Computed values

| Formula | System | Theory | Remark | Ru 3d5/2 core-level binding energy relative to EF (calibrated against one experimental peak) [eV] | Ru 3d5/2 relative binding energy (substrate line set to zero) [eV] | Initial-state component of the Ru 3d5/2 binding energy shift with respect to the substrate line [eV] | ΔBE_final(Ru 3d5/2) vs. substrate peak [eV] |
|---|---|---|---|---|---|---|---|
| Ru(0001) slab with an ordered (2×2) overlayer of O adatoms in threefold hcp positions (¼ monolayer) | surface Ru atom (bonded to O and 9 Ru, and to Cl of the adsorbate; 1.1 Å below the adsorbate-free surface's top heavy atom; one of 2 alike) beside intact adsorbed MoCl5, adsorbate coverage of 0.99 per nm² | r²SCAN ΔSCF on r²SCAN+rVV10 geometries | its lab check passed, but had no case like this; at best metastable, as a reacted form is lower | 280.16 | 0.16 | 0.21 | -0.05 |